Mg substituting for Ti at the coincidence interface of C54 TiSi2(001) with Si-terminated 3C-SiC(111), one solute atom per 0.59 nm², matched at 3:7 surface cells, rotated by 10.7°, SiC strained by 1.6% and 1%, with a the shortest axis and c the longest by DFT-r2SCAN (remark: not checked against measurements; an idealized interface, with no sites tried inside the SiC) → substitutional-solute segregation energy to the TiSi₂ fracture surface from bulk TiSi₂ (negative for favorable segregation) -2.41 eV